First-principles data

Compound  Symmetry  Case  Functional  Result
K6O2S  P-31m, #162  -  DFT-PBEsol  lowest optical phonon at the zone centre (negative if imaginary) 38.22 cm⁻¹
Ba2HfZrO6  Fm-3m, #225  (001) in-plane biaxial strain of -3%  MACE-MPA-0+D3(BJ) (machine-learned potential)  volume 14.3 Å³/atom
YAgAs  P63/mmc, #194  in the unit cell of YPdAs  DFT-r2SCAN  resistivity times mean free path, ρλ (along c) 10.66 10⁻¹⁶ Ω m²
HfTi3C4  Cmmm, #65  -  HISS  computed band gap 0.00 eV